{"formula": "Ba8S7O", "sg": "P-3m1", "xc": "r2SCAN", "energy of mixing from BaO and BaS in the P63/mmc structure [meV/atom]": 57.58}